Calculated properties

- B3 BeSe: r2SCAN+D3(BJ) ΔEf -0.93 eV/atom
- ordered BaS₀.₂₅Se₀.₇₅ (#65), (100)-plane biaxial strain: -1.2%: HSE06 theoretical Eg^dir 2.829 eV
- ZnGa₂SnN₄ (#121): PBEsol (remark: doubtful) ⟨ε∞⟩ 7.379, zero-frequency electronic refractive index (directional average) 2.716
- AlIn₃P₃Sb (#6), +2.4% axial strain along [100] at fixed cross-section: r2SCAN+SOC strain energy Es 4.385 meV per atom, σ_uniaxial (tensile > 0) 2.203 GPa
- ordered BeS₀.₅Se₀.₅ (#115), under 4 GPa: HSE06 volume per atom 15.0 A^3/atom
- In₂PtAg (#123): SCAN+rVV10 electronic density of states near the Fermi level (within about 0.2 eV) 0.302 states/eV per atom
- Nb₂Zr₂C₃ (#160): HSE06 electronic density of states near the Fermi level (within about 0.2 eV) 0.305 states/eV per atom
- RbNaLiSb (R3m): HSE06 volume per atom 35.7 A^3/atom
- Au₂Cu₂SnSb (#107): HSE06 (remark: without LO-TO splitting) highest phonon wavenumber at q = 0 (without LO–TO splitting) 174 cm-1
- ZnIn4N4S (R3m): HSE06 theoretical Eg^dir 0.445 eV
- ZnMoF6 (R-3): HISS (remark: without LO-TO splitting) highest phonon wavenumber at q = 0 (without LO–TO splitting) 684 cm-1
- NaNbS₃ (#148): SevenNet-0+D3(BJ) (machine-learned potential) lowest q = 0 optical phonon frequency ν_opt (minus sign if imaginary) 66.26 cm-1
- Ni₅Sn (#65): PBEsol volume per atom 11.7 A^3/atom
- Ag₄AuSn (#5), -2.4% axial strain in the [001] direction: r2SCAN (remark: doubtful) strain energy Es 2.488 meV per atom
- MgSnPAs (I212121): r2SCAN ΔEf -0.41 eV/atom
- Zn₂SnSeS₃ (#8): PBEsol+D3 volume per atom 22.0 A^3/atom
- CsRb3AuICl2 (Pm): r2SCAN+D3(BJ)-ATM lowest q = 0 optical phonon frequency ν_opt (minus sign if imaginary) 23.96 cm-1, ⟨ε∞⟩ 2.726, zero-frequency electronic refractive index (directional average) 1.651
- Ag₃VSSe₃ (#160): PBEsol ΔEf -0.32 eV/atom
- Sn₄AsSbBr₂ (#10): r2SCAN+rVV10+SOC volume per atom 29.7 A^3/atom
- rhombohedral double perovskite Ba₂BiTaO₆, (10-10) biaxial strain, ε∥ = +2%, ε⊥ = 0: r2SCAN lowest q = 0 optical phonon frequency ν_opt (minus sign if imaginary) -37.85 cm-1, ⟨ε∞⟩ 5.148, zero-frequency electronic refractive index (directional average) 2.269
- Sc3Ru2Pt (Cmmm): WC electronic density of states near the Fermi level (within about 0.2 eV) 0.447 states/eV per atom
- IrPtGe₄ (#123): MACE-MPA-0 (machine-learned potential) bulk modulus 133 GPa
- Ag2HgSiO4 (I-42m): r2SCAN electronic density of states near the Fermi level (within about 0.2 eV) 0.187 states/eV per atom
- YOI (#59): DD-r2SCANH theoretical E_gap 5.15 eV